PbSnSe2 (R3m, No. 160), 2D sheet, 3-layer by N12 (remark: doubtful) => E_vac − EF 5.12 eV